{"formula": "Cu2In3Mg3Rh", "case": "(10-10) slab, thickness t ≈ 13 Å (ordered-cell indices), Cd substitution at the outermost In sites", "xc": "vdW-DF3-opt2", "density of states within about 0.2 eV of the Fermi level [states/eV per atom]": 0.434}
{"formula": "In8Al", "case": "(100) film, about 10 Å thick, with Pb for the outermost In", "xc": "WC", "remark": "doubtful", "density of states within about 0.2 eV of the Fermi level [states/eV per atom]": 0.500}
{"formula": "CrMo2", "sg": "P-3m1", "xc": "LDA", "density of states within about 0.2 eV of the Fermi level [states/eV per atom]": 0.748, "mean Fermi velocity [10⁵ m/s]": 5.723}
{"formula": "AgEuFSe", "case": "(101) slab, approximately 11 Å thick", "xc": "r2SCAN", "density of states within about 0.2 eV of the Fermi level [states/eV per atom]": 1.749, "spin polarisation near the Fermi level [%]": 99.04, "largest spin moment on one atom [μB]": 6.796}
{"formula": "TiRhCu2", "sg": "I4/mmm", "xc": "rMS-RPBEl", "density of states within about 0.2 eV of the Fermi level [states/eV per atom]": 0.416, "mean Fermi velocity [10⁵ m/s]": 3.910}
{"formula": "FeTi4Zn", "sg": "P4/mmm", "case": "(110) surface, slab thickness = 10.4 Å", "xc": "LDA", "density of states within about 0.2 eV of the Fermi level [states/eV per atom]": 1.072}
{"formula": "Ir3Pt", "sg": "I4/mmm", "case": "(100) surface, slab thickness = 3.8 Å", "xc": "r2SCAN+SOC", "density of states within about 0.2 eV of the Fermi level [states/eV per atom]": 1.653}
{"formula": "CoF6Rh", "sg": "R-3", "xc": "PBEsol", "density of states within about 0.2 eV of the Fermi level [states/eV per atom]": 0.660, "spin polarisation near the Fermi level [%]": -89.75, "shear modulus (Hill average) [GPa]": 35.14, "Young's modulus (Hill average) [GPa]": 82.36, "elastic constant C11 [GPa]": 77.60, "elastic constant C12 [GPa]": -1.74}
{"formula": "Nb2PdSi2", "sg": "P4/mbm", "case": "(100) surface, slab thickness = 12.8 Å", "xc": "rev-vdW-DF2", "density of states within about 0.2 eV of the Fermi level [states/eV per atom]": 0.724}
{"formula": "Ag4Cu", "case": "(001) slab, ~11 Å thick ({103} of the parent tetragonal lattice), outermost Ag replaced by Pd", "xc": "PBEsol", "density of states within about 0.2 eV of the Fermi level [states/eV per atom]": 0.336}
{"formula": "CuTiZr", "case": "(110) slab, thickness ≈ 9 Å, Li substituted for the outermost Cu", "xc": "HSE06", "density of states within about 0.2 eV of the Fermi level [states/eV per atom]": 0.476, "spin polarisation near the Fermi level [%]": -16.81, "largest spin moment on one atom [μB]": 1.362}
{"formula": "Ir3MoTi4", "sg": "I4/mmm", "case": "(100) surface, slab thickness = 4.4 Å", "xc": "r2SCAN+SOC", "density of states within about 0.2 eV of the Fermi level [states/eV per atom]": 0.712}
{"formula": "Br4F2Rb2Ta", "sg": "C2/m", "case": "(110) surface, slab thickness = 17.8 Å", "xc": "PBEsol", "density of states within about 0.2 eV of the Fermi level [states/eV per atom]": 0.485}
{"formula": "Hf2TaS5Te", "sg": "Cm", "xc": "MS-PBEl", "density of states within about 0.2 eV of the Fermi level [states/eV per atom]": 0.324}
{"formula": "Al2InZn2", "sg": "I4/mmm", "case": "(100) surface, slab thickness = 5.9 Å", "xc": "r2SCAN+SOC", "density of states within about 0.2 eV of the Fermi level [states/eV per atom]": 0.441}
{"formula": "C6Mo2Ti3W", "sg": "C2/m", "case": "(100) surface, slab thickness = 13.7 Å", "xc": "vdW-DF3-opt2", "density of states within about 0.2 eV of the Fermi level [states/eV per atom]": 0.402}
{"formula": "RhPd", "case": "(0001) film, about 9 Å thick ({0001} on the underlying hexagonal axes)", "xc": "r2SCAN", "density of states within about 0.2 eV of the Fermi level [states/eV per atom]": 1.554}
{"formula": "RuRh2Pt", "sg": "I-4m2", "case": "(100) surface, 5.7 Å film", "xc": "r2SCAN+SOC", "density of states within about 0.2 eV of the Fermi level [states/eV per atom]": 1.416}
{"formula": "C3Nb2Ti2", "sg": "C2/m", "case": "(001) surface, slab thickness = 5.3 Å", "xc": "HSE06", "density of states within about 0.2 eV of the Fermi level [states/eV per atom]": 0.518}
{"formula": "Ru4ScSn6", "sg": "I-42m", "case": "(001) surface, slab thickness = 9.8 Å", "xc": "PBEsol", "density of states within about 0.2 eV of the Fermi level [states/eV per atom]": 0.717}
{"formula": "CN3Nb2Ti2", "sg": "P4mm", "xc": "rev-vdW-DF2", "density of states within about 0.2 eV of the Fermi level [states/eV per atom]": 0.419}
{"formula": "Al5Ni4Ta", "sg": "P4/mmm", "xc": "PBEsol", "density of states within about 0.2 eV of the Fermi level [states/eV per atom]": 0.384, "shear modulus (Hill average) [GPa]": 87.32, "Young's modulus (Hill average) [GPa]": 224.0, "elastic constant C11 [GPa]": 268.9, "elastic constant C12 [GPa]": 114.8, "elastic constant C13 [GPa]": 140.6}
{"formula": "half-Heusler CuMgSb", "case": "(110) surface, slab thickness = 4.4 Å", "xc": "r2SCAN", "density of states within about 0.2 eV of the Fermi level [states/eV per atom]": 0.127}
{"formula": "ordered Hf0.8Ti0.2N", "sg": "I4/m", "xc": "PBEsol", "density of states within about 0.2 eV of the Fermi level [states/eV per atom]": 0.365}